When O3 Sc1 V1 in R-3 is calculated with r2SCAN+U, the formation energy is -3.19 eV per atom.

We ran DFT (r2SCAN) on Ba2 Cu1 Ni1 Zn6 in Fm-3m and found that its absorption of a small sphere in water (400 to 700 nm) is 14 μm²/μm³ and its absorption of a small sphere in water (700 to 1350 nm) is 6.3 μm²/μm³.

We ran r2SCAN+rVV10 on Cu1 Nb2 S6 in C2/m and found that its absorption of a small sphere in water (400 to 700 nm) is 12 μm²/μm³ and its absorption of a small sphere in water (700 to 1350 nm) is 5.4 μm²/μm³.

When Ba2LaSnSe5 in Cmc21 is calculated with r2SCAN+rVV10, the states at the Fermi level per eV per atom of its element (Ba 5d) is 0.011, the states at the Fermi level per eV per atom of its element (La 5d) is 0.025, the states at the Fermi level per eV per atom of its element (La 4f) is 0.003, the states at the Fermi level per eV per atom of its element (Sn 5s) is 0.18, the states at the Fermi level per eV per atom of its element (Sn 5p) is 0.048 and the states at the Fermi level per eV per atom of its element (Se 4p) is 0.053.

We ran r2SCAN+rVV10 on Cl6 H1 Pu1 Rb2 in P-1 and found that its electron mass (at 26° from [1−10]) is 37 m_e.

We ran DFT (r2SCAN) on C1 Ta1 V2 in Cmcm and found that its formation energy is -0.44 eV per atom.

We ran DFT (r2SCAN) on Sr2IO6 in P4/mnc and found that its plasma frequency is 0.46 eV, its rms Fermi velocity is 1.07 ×10⁵ m/s, its resistivity times mean free path is 277 ×10⁻¹⁶ Ω m², its lowest plasma frequency is 0.40 eV, its highest plasma frequency is 0.48 eV and its resistivity times mean free path along best axis is 269 ×10⁻¹⁶ Ω m².

When P3 Pd3 Sr2 in Immm is calculated with DFT (r2SCAN) (remark: metallic, and in good metals electrons carry most of the heat), the electronic thermal conductivity by Wiedemann Franz at 300 K is 15 W/(m K), the bulk over shear modulus is 2.05, the longitudinal sound speed is 5.07 km/s, the transverse sound speed is 2.76 km/s, the mean sound speed is 3.08 km/s, the Debye temperature is 342 K and the minimum lattice thermal conductivity is 0.82 W/(m K).